Calculated properties

compound, case, functional, remark, result
α-cristobalite SiO2(101) with 4.9 single silanols per nm², "reaction O-SiH2(NEt2)* → O-SiH3* + EtN=CHMe (β-hydride elimination; following O-H* + SiH2(NEt2)2 → O-SiH2(NEt2)* + HNEt2; the grafted Si is bonded to one O of the surface), 1.63 nm² cell", ωB97M-V//r²SCAN+rVV10, not checked against measurements; a lower path may exist, activation barrier 2.90 eV; reverse barrier (from the adsorbed products) 1.50 eV
Si(001)-(2×1)-H surface with the in-plane lattice strained +3.0% from its unstrained value, "reaction GeH4(g) + H* → GeH3* + H2(g) (exchange with a surface group; the two bonds swap partners) at a surface Si atom, periodic surface cell, 2.51 nm²", rev-vdW-DF2//r²SCAN+rVV10, not checked against measurements; a lower path may exist, "activation barrier (from the adsorbed state) 2.34 eV; transition-state energy (relative to the separated reactants) 2.12 eV; reverse barrier (from the adsorbed products) 2.45 eV; overall barrier (largest rise from any state to a later one, desorption included) 2.34 eV"